DFT results

Ga on Ta's site in amorphous Cu50Ta50 (mean over sites) was studied in RPBE on r2SCAN geometries (remark: the same calculation in r2SCAN missed its lab check; a learned potential made the glass; only 2 sites gave a value; sites were chosen for an easy hop of the host's atom), where its difference in vacancy-mediated diffusion activation energy from Ta self-diffusion, taken as barrier difference less vacancy binding energy equals -0.17 eV.